DFT results

Crystal	Space group	Case	Functional	Result
CuAl$_{4}$(10$\bar{1}$1) surface	R$\bar{3}$m, #166	7.3 Å film	r²SCAN	average nearest-neighbor distance 2.583 Å; height difference between the highest and lowest nuclei in the film 5.915 Å; separation of the closest pair of atoms 2.492 Å
ZrTaCo$_{3}$Ni	R3m, #160	-	PBEsol+SOC	net magnetization 0.0 μB/atom